an ErSb (100)/InGaAs2 (100) [zincblende (110)] stack was studied in r²SCAN+rVV10 with HSE06 band edges (remark: this method failed a lab check: a barrier's change between two metals on one substrate; 4f levels left out), where its Schottky barrier Φ_n equals 0.118 eV and its Schottky barrier Φ_p equals 0.441 eV.
bcc W (111)/Th3N4 (0001) was studied in r²SCAN+rVV10 (remark: this method failed a lab check: work of separation), where its ideal work of separation (W_sep) equals 2.54 J/m^2.
Within r²SCAN+rVV10 with HSE06 band edges, Pnma MgB4(001) on P63mc BeO(10-10) is found to have a valence band offset of MgB4 with respect to BeO of 4.85 eV and a conduction band offset of MgB4 with respect to BeO of -4.07 eV.
Within r²SCAN+rVV10, MoSi2 (110)/Ag2ZnSnS4 (001) (remark: this method failed a lab check: work of separation) is found to have an ideal work of separation (W_sep) of 1.17 J/m^2.
Within r²SCAN+rVV10 with HSE06 band edges, SnO2 (110) with a BeS (110) overlayer is found to have a valence band offset of BeS with respect to SnO2 of 2.35 eV and a conduction band offset of BeS with respect to SnO2 of 3.58 eV.
a MgAu (100)/GeAsSe (001) stack was studied in r²SCAN+rVV10 with HSE06 band edges (remark: this method failed a lab check: a barrier's change between two metals on one substrate), where its Schottky barrier Φ_n equals 0.857 eV and its Schottky barrier Φ_p equals 1.42 eV.
Within r²SCAN+rVV10 with HSE06 band edges, I4/mmm TiAl3(001) on P4mm BaTiO3(110) (remark: this method failed a lab check: a barrier's change between two metals on one substrate) is found to have a Schottky barrier Φ_n of 0.0496 eV and a Schottky barrier Φ_p of 3.23 eV.
a HfC (100)/CaO (100) stack was studied in r²SCAN+rVV10 with HSE06 band edges (remark: this method failed a lab check: a barrier's change between two metals on one substrate), where its Schottky barrier Φ_n equals 1.67 eV and its Schottky barrier Φ_p equals 3.64 eV.
Within HSE06 with r²SCAN's spin-orbit shift, TiNBr/Bi2Te2S bilayer (remark: unreliable, as it has next to no gap) is found to have a computed energy gap of TiNBr of 1.60 eV.
the KCl (001)/W (110) interface was studied in r²SCAN+rVV10 with HSE06 band edges, where its Schottky barrier Φ_n equals 2.43 eV.
Within r²SCAN+rVV10 with HSE06 band edges, LaNbO4 (110) with a SnSe2 (0001) overlayer, fit 3 is found to have a valence band offset of SnSe2 with respect to LaNbO4 of -0.0747 eV and a conduction band offset of SnSe2 with respect to LaNbO4 of -4.07 eV.
HfSi2 on ZnS(110) was studied in r²SCAN with HSE06 band edges (remark: this method failed a lab check: a barrier's change between two contacts on one III–V crystal; this method failed a lab check: a barrier's change between two nitrides or other such compounds on Si or Ge), where its Schottky barrier Φ_n equals 1.15 eV and its Schottky barrier Φ_p equals 2.21 eV.